[HISS] orthorhombic Sc6IrAg5 (Cmmm): mean density of states in a window of roughly ±0.4 eV centred on EF = 0.507 states/eV per atom
[DFT-r2SCAN] AgCu (R-3m), (11-20) surface, 6.9 Å film (remark: doubtful): mean density of states in a window of roughly ±0.2 eV centred on EF = 0.266 states/eV per atom
[DFT-HSE06] monoclinic MgSe2 (C2/m), (010) face, 8.9 Å film: calculated min. direct gap = 0.814 eV
[optB88-vdW] trigonal SnPt2Se6 (P-31m): average volume per atom = 24.8 Å³/atom